Simulation summary

Compound, Space group, experiment, Method, Remark, Formation enthalpy [eV atom⁻¹]
Al₂Ga₃InN₆, "Cm, monoclinic", -, DFT-LDA, doubtful: it includes the strain energy of another functional's geometry, -1.0
AgAlNCl, R3m, -, r2SCAN+D4, doubtful: it includes the strain energy of another functional's geometry, 0.1
Al2B4N3Sb3, Amm2, -, DFT-LDA, -, 0.3
cotunnite-type BaCl₂, -, "formation enthalpy = -859.8 kJ/mol (C23, 298 K)", optB88-vdW, doubtful: it includes the strain energy of another functional's geometry, -2.9
YScBN3, C2/m, -, PET-MAD-S 1.6 (machine-learned potential), -, -1.4
Pt₂CoSi₆, "Immm, orthorhombic", -, optB86b-vdW, doubtful: it includes the strain energy of another functional's geometry, -0.4
PbTiBa₂O₆, "P4/mmm, tetragonal", -, RPBE, doubtful: it includes the strain energy of another functional's geometry, -2.3
AlB₅N₃P₃, "P3m1, trigonal", -, DFT (PBE), doubtful: it includes the strain energy of another functional's geometry, 0.0
NiPt₃Te₄, "R3m, rhombohedral", -, DFT-LDA, -, -0.2
NbPbSr₂O₆, "I4/m, tetragonal", -, DFT (PBEsol), doubtful: it includes the strain energy of another functional's geometry, -2.5
Zn₆S₃Se₂Te, "P3m1, trigonal", -, PET-MAD-S 1.6 (machine-learned potential), -, -0.9
AlGaW₆, "Pm3̄, cubic", -, MACE-MPA-0 (machine-learned potential), -, 0.0
FeOsLi₂N₆, "R3̄, rhombohedral", -, optB86b-vdW, doubtful: it includes the strain energy of another functional's geometry, 0.6
MgZnTe2, R3m, -, DFT (r2SCAN), -, -0.8
NiPtIr₂Ge₄, "Pm, monoclinic", -, SevenNet-0 (machine-learned potential), -, -0.4
ReWTe₄, "Pm, monoclinic", -, PBE+rVV10L, doubtful: it includes the strain energy of another functional's geometry, 0.0
TaHf2N3, Cm, -, MACE-MPA-0 (machine-learned potential), -, -1.3
Mg2ZnGe, Cmcm, -, DFT (PBE), -, -0.1
Nb₅Zr, "P2/m, monoclinic", -, MACE-MPA-0 (machine-learned potential), -, 0.0
Zn2SSe, Cm, -, PET-OMAD-S (machine-learned potential), -, -0.7
NbTiC₂, "R3̄m, rhombohedral", -, r2SCAN+rVV10, doubtful: it includes the strain energy of another functional's geometry, -0.9
Sb₂AlAs₃, "P3m1, trigonal", -, PET-OMAD-S (machine-learned potential), -, 0.0
MgSnO₂, "P4mm, tetragonal", -, SevenNet-l3i5 (machine-learned potential), doubtful: it includes the strain energy of another functional's geometry, -1.8
Pt₂Co₃Fe₅, "P4/mmm, tetragonal", -, MACE-MPA-0 (machine-learned potential), -, -0.1